PBEsol gives trigonal Sn4Ta3Hf6C6 (space group P-3m1) a density ρ of 12.27 g/cc, an energy above the convex hull of competing phases of 10 meV per atom and a DOS at the Fermi level of 0.32 per eV per atom.

PBEsol gives trigonal Ti2KO3 (space group P-3m1) an enthalpy of formation of -2.5 eV per atom.

r2SCAN+U predicts that orthorhombic CuSr2O3 (space group Immm) has a total magnetic moment per atom of 0.0 μ_B/atom.

r2SCAN gives Si2O(BO3)2 (space group P321) a modulus of elasticity in shear of 14 GPa and an E-modulus of 30 GPa.

r2SCAN+rVV10 gives half-Heusler MgLiSb an enthalpy of formation of -0.5 eV per atom.

r2SCAN predicts that monoclinic Nb8Sr3CsO16 (space group Pm) has a total magnetic moment per atom of 0.0 μ_B/atom.

r2SCAN predicts that a H interstitial defect in tetragonal Sn5Pt8Th10 (space group I4/mcm) has an E_bind (single H interstitial) of 0.91 eV, a V(host + one H atom) − V(host) of -0.1 Å3 and a net cell magnetic moment change ΔM for one added H atom of 0.00 μ_B.

r2SCAN gives rhombohedral VTi3C4 (space group R-3m) a V/N of 10 A^3/atom.

r2SCAN+U+rVV10 gives tetragonal Cu2BiO4 (space group I41/a) (along: 6 3 1) an ideal tensile strength σ_ideal of 8.5 GPa and an elongation at peak tensile stress of 12 %.

r2SCAN gives rock-salt NaF (space group Fm-3m) a total magnetic moment per atom of 0.0 μ_B/atom.

r2SCAN predicts that a (0 0 1)-oriented orthorhombic Ti5Sc2O13 surface (space group Cmcm) has a CO adsorption energy of -0.49 eV.

r2SCAN predicts that a H interstitial defect in trigonal Zr18Na8N27 (space group P-3m1) has an E_bind (single H interstitial) of 1.83 eV, a V(host + one H atom) − V(host) of -0.8 Å3 and a net cell magnetic moment change ΔM for one added H atom of 0.00 μ_B.